Calculated properties

Task: estimate the r²SCAN+rVV10 result for Zn(HF)2(AsF6)2 (space group P-1).
Answer: H 1s orbital occupancy per atom 0.3, occupied H 1s band center relative to the valence band maximum -6.03 eV, F 2p orbital occupancy per atom 5.6 and occupied F 2p band center relative to the valence band maximum -2.00 eV